Q: What does r2SCAN meta-GGA give for orthorhombic GeSi₅C₆ (C222) (at the lattice parameters of SnSi₅C₆)?
A: The ⟨dNN⟩ is 1.925 angstrom and the mean bond length between the Ge site and its 4 nearest neighbours is 1.998 angstrom.